Computed values

[DFT-r2SCAN] B1 ZrN, -2.4% [001] uniaxial strain: bulk resistivity at room temperature = 13.7 uOhm cm; vs measured: unstrained ZrN (fcc, Fm-3m): resistivity = 21 μΩ cm
[DFT-r2SCAN] MgScPtCu (space group F-43m): bulk resistivity at room temperature = 12.8 uOhm cm